DFT results

Ti4Cr2SiC5 in P63/mmc
functional: r²SCAN
calculated band gap: 0.0 eV

AuGa3O6 in P21/c
functional: HSE
calculated band gap: 3.4 eV

Bi2IrTe5 in No. 11
functional: r²SCAN+rVV10
calculated band gap: 0.0 eV

Ba4C3Sn in No. 12
functional: HSE
calculated band gap: 0.6 eV